| Compound | Case | Method | Remark | Lowest-formation-energy charge state across the whole amorphous InGaZnO4 band gap [e] |
|---|---|---|---|---|
| an O vacancy with added H and F near the interface of amorphous Al2O3 on amorphous InGaZnO4 | 5.1 Å into the amorphous Al2O3 from interface 1 | TASK | one site in one model; shallow levels aren't counted | 2 |